First-principles data

NaSbSeTe (R3m), Sb(Na)⁰ center, periodic cell with 28 atoms / PBEsol (remark: doubtful) / net spin magnetic moment per cell 0.009 Bohr magnetons
SnSi₅Ge₃C₃ (Pm) / PBEsol / incompressibility 103 GPa
Cd₃ZnSe₄ (P3m1), (112̄0) slab, slab thickness = 4.2 Å / HSE06@PBE / theoretical band gap 3.12 eV
Bi₂Sb₂Se₃Te₃ (Pm) / PET-MAD-S 1.6+D3(BJ) (machine-learned potential) / arithmetic mean of the Voigt and Reuss shear moduli 17.12 GPa / Hill Young's modulus EH 43.34 GPa / ν_VRH 0.266
ZrSiO₄ (I4̄m2), (100) slab, slab thickness = 5.6 Å / PBE / avg. NN distance rNN 1.777 angstrom / film thickness (nucleus to nucleus) 4.732 angstrom / shortest interatomic distance d_min 1.633 angstrom
GaAl₄PAs₄ (R3m), (112̄0) slab, slab thickness = 8.0 Å / r²SCAN / valence band maximum below the vacuum level 5.62 eV
MoSeTe (P63mc) / optB86b-vdW / directional harmonic mean hole mass ⟨1/mh*⟩⁻¹ 1.088 mₑ
B2AlAsSb2 (P3m1), Ge substituting for As, 1 in 4 / r²SCAN (remark: doubtful: it includes the strain energy of another functional's geometry) / ΔE_sub 1.40 eV
InGaAlP₃ (P3m1), (112̄0) slab, slab thickness = 4.0 Å / PBEsol / valence band maximum below the vacuum level 5.70 eV
Zn4Se3S (P-43m) / PBEsol / theoretical band gap 1.39 eV
Ge (P-3m1), P substituting for Ge, 1 in 36 / PBE / theoretical energy gap between occupied and unoccupied states 0.000 eV
Hf2ZrS2Se4 (Cm), sheet, 1 layer / PBE0@PBE / theoretical lowest direct band-gap energy E_dir 2.206 eV
MgHgS₂ (R3m) / WC / theoretical lowest direct band-gap energy E_dir 0.681 eV
CoCu (R3̄m), (112̄0) slab, slab thickness = 3.7 Å / PBE / avg. NN distance rNN 2.376 angstrom / film thickness (nucleus to nucleus) 2.493 angstrom / shortest interatomic distance d_min 2.178 angstrom
SnGe₂SeTe₂ (P3m1), (112̄0) slab, slab thickness = 6.3 Å / PBEsol (remark: doubtful: it includes the strain energy of another functional's geometry) / γ_surf 0.43 J/m^2
atokite (Pd₃Sn), Sn(Pd)⁰ center, periodic cell with 32 atoms / PBE / average outward breathing displacement of the defect's nearest neighbours 0.026 angstrom / maximum atomic displacement in the host lattice 0.179 angstrom